surface step RhCl(CO)<sub>2</sub>* + O* → RhCl(CO)* + CO<sub>2</sub>* on the (211) face of rhodium
functional: harmonic transition-state theory on optB88-vdW//rev-vdW-DF2
remark: the same calculation in rev-vdW-DF2 missed its lab check on barriers; the saddle is only one stage's, and another may be higher; DFT didn't follow the whole path
common logarithm of the rate constant of the forward reaction in s⁻¹ per site, at 200 °C and unit coverages: 0.5
common logarithm of the rate constant of the forward reaction in s⁻¹ per site, at 300 °C and unit coverages: 2.7
common logarithm of the rate constant of the forward reaction in s⁻¹ per site, at 400 °C and unit coverages: 4.2
log10 of the reverse rate constant in s⁻¹ at 300 °C, per site at unit coverages: 6.3

MgO in Fm-3m, interstitial Fe, charge +2, 4 unpaired electrons, no free-carrier scattering
functional: HSE06 (partly with r2SCAN force constants) + T-matrix and Boltzmann transport
remark: the same calculation in r2SCAN missed its lab check on dopants that give free carriers; the defect's scattering is probably a little low; leaves out scattering by the defect's spin or reorientation
defect density threshold for 10% suppression of κ<sub>ph</sub> at T = 300 K: 1.2e+19 per cm³
defect density threshold for 50% suppression of κ<sub>ph</sub> at T = 300 K: 1.4e+20 per cm³

an O vacancy in amorphous InGaZnO4 (cooled at 270 K/ps), Fermi level at the conduction band minimum, against ½O2
functional: DFT (r2SCAN)
remark: a learned potential made the glass; not checked against measurements
standard deviation over samples of the lowest formation energy plus long-range migration barrier, charge +2: 0.15 eV

amorphous In-Ga-Zn oxide (In:Ga:Zn = 4:2:3), Ga atom (neighbours O at 1.81, 1.84, 1.85 and 1.93 Å; nearest metal Ga at 3.15 Å; 3.72 Å from the defect) at interstitial H (charge +1; as a hydroxyl; nearest metals Ga at 2.3 Å, Zn at 2.4 Å, Ga at 2.8 Å, In at 3.1 Å and Zn at 3.2 Å)
functional: HSE06 on r2SCAN geometries
remark: such values missed their lab check; a learned potential made the glass
C_Q(⁷¹Ga): -19.9 MHz
quadrupolar asymmetry parameter η<sub>Q</sub>: 0.84